Simulation summary

single Ni adatom at a triangular-microfacet step edge (B step) on the (0001) face of Co by RPBE → first-neighbor distance to Co at the foot of the step 2.38 Å, Bader partial charge at the base of the step -0.10 e, absolute Hirshfeld spin moment at the foot of the step 0.88 μB
adsorbed Co monomer on two Co monolayers grown pseudomorphically on Rh(111) by DFT-PBEsol (remark: it's partly embedded in the top layer; the added element's arrangement is assumed) → shortest adatom–Co bond length at the global-minimum site 2.20 Å, vertical adatom height in the most favourable adsorption site, referenced to the clean surface's outermost atom 0.78 Å, net atomic charge from Bader analysis at the most stable site -0.02 e, adatom local spin magnetic moment, magnitude, by Hirshfeld analysis at the energetically most favourable site 1.84 μB